Simulation summary

[GGA-PBEsol] CsK2Au3Sb2 [R-3m], neutral K vacancy, 32-atom cell, from the pure elements (remark: doubtful): defect formation energy = 1.67 eV
[GGA-PBEsol] Zn4S2SeTe [I-4], S_Se⁰ defect, 32-atom cell, from the pure elements: defect formation energy = -0.21 eV
[rMS-RPBEl] Zr2TiNbN4 [P4mm], V_Ti⁰ defect, 32-atom cell, from the pure elements (remark: doubtful: it includes the strain energy of another functional's geometry): defect formation energy = 2.24 eV
[r²SCAN] Ga4PAs2Sb [P-4m2], V_Ga⁰ defect (next to 2 As and 2 Sb), 32-atom cell, from the pure elements (remark: doubtful): defect formation energy = 2.43 eV